Computed values

When YMn3NiB [P6/mmm] is calculated with DFT (r2SCAN), the volumetric mass density is 6.20 g/cm3, the atomization energy per atom is 4.34 eV atom⁻¹ and the DOS at the Fermi level is 0.576 per eV per atom. We ran DFT (r2SCAN) on Ir3Si [I4/mcm, tetragonal] and found that its volumetric mass density is 18.31 g/cm3, its formation energy with respect to competing phases is 29 meV/atom, its atomization energy per atom is 6.91 eV atom⁻¹ and its DOS at the Fermi level is 0.58 per eV per atom. In the lab, it shows a density of 18.511 g/cm³ (X-ray). We ran DFT (r2SCAN) on EuMg2F6 [Fm-3m, cubic] and found that its largest atomic magnetic moment is 6.88 μB, its magnetization is 0.69 T and its energy of the lowest non-ferromagnetic order relative to the ferromagnetic state is 0.8 meV per magnetic atom. We ran hybrid DFT (HSE06) on Sr2BeTeO6 [Fm-3m] and found that its calculated bandgap is 3.49 eV. When Ni4O5 [P-3m1] is calculated with DFT (r2SCAN), the heat of formation is -0.96 eV atom⁻¹. We ran r2SCAN+rVV10 on FrCsTe [P-62m, hexagonal] and found that its volumetric mass density is 5.12 g/cm3 and its formation energy with respect to competing phases is 6 meV/atom. We ran DFT (r2SCAN) on Cs3MoO3 [P-1, triclinic] and found that its volumetric mass density is 4.89 g/cm3, its formation energy with respect to competing phases is 64 meV/atom and its atomization energy per atom is 3.97 eV atom⁻¹. When Cs2KAs [P6_3/mmc, hexagonal] is calculated with hybrid DFT (HSE06), the calculated bandgap is 0.67 eV. We ran DFT (PBE) on Ba2AsBr [R-3m, rhombohedral] and found that its volumetric mass density is 4.52 g/cm3, its formation energy with respect to competing phases is -56 meV/atom and its atomization energy per atom is 3.67 eV atom⁻¹. We ran DFT (PBE) on Rh2MnAl [Fm-3m, cubic] and found that its net spin moment is 0.00 μB per atom. When K3Ni2PdF9 [P4/mmm, tetragonal] is calculated with r2SCAN linear response, the width of the magnon spectrum calculated by linear response is 369 meV, the linear-response Curie–Weiss temperature ΘCW is -570 K, the spin-wave velocity vsw from linear-response theory is 60.5 km s⁻¹ and the T_N^MFA (linear response) is 893 K. When Cs2CuF5 [I4/mmm, tetragonal] is calculated with DFT (PBE), the net spin moment is 0.12 μB per atom. When Cs2NaSbF6 [Fm-3m] is calculated with r2SCAN+rVV10, the heat of formation is -2.85 eV atom⁻¹. When Mn4PN5 [C222, orthorhombic] is calculated with DFT (r2SCAN), the cell volume per atom is 10.9 Å3/atom. We ran DD-r2SCANH with spin-orbit coupling on double perovskite Sr2ScTaO6 [P2_1/c, monoclinic] and found that its smallest vertical gap relative to the band gap Eg, both from DD-r2SCANH is 0.03 eV. We ran DFT (r2SCAN) on brown-phase BaLa2CuO5 and found that its heat of formation is -2.88 eV atom⁻¹.